Calculated properties

crystal  space group  method  remark  formation energy per atom [eV per atom]
C5MoNb2Ta2  Imm2, No. 44  PBE  -  -0.5
Ni6BSi2  P-62m  SevenNet-0 (machine-learned potential)  -  -0.5
Co7Cu3  Amm2, No. 38  PET-OMat-S (machine-learned potential)  -  0.1
SrSnHf2O6  P4/mmm  PBEsol  doubtful  -2.9
CaCdSn2  P4/mmm  PBE  -  -0.4
Zr2MoN3  P-3m1  PET-OMat-S (machine-learned potential)  -  -1.3
Hf2O8TaTi  Pmm2, No. 25  PBEsol  -  -3.1
Ag2FMnO2  P-3m1, No. 164  PBE+U  -  -1.2
HfO8Ti2Zr  C222, No. 21  SevenNet-0+D3(BJ) (machine-learned potential)  -  -3.3
Ag3In2Sn2  C2/m, No. 12  PET-OMat-S (machine-learned potential)  -  0.0
Mg3Zn  Pm-3m, No. 221  PET-OMat-S (machine-learned potential)  -  0.0
NbP2Ta  Imm2, No. 44  PBE  -  -1.0
HfN2Ti  P3m1, No. 156  PBE  doubtful: it includes the strain energy of another functional's geometry  -1.8
CdMg2O3  P3m1  PBE  -  -2.0
Ba3ZrTi2O9  P4/mmm  MACE-MPA-0 (machine-learned potential)  -  -3.3
BaHf2O6Sr  Pmm2, No. 25  RPBE  -  -3.2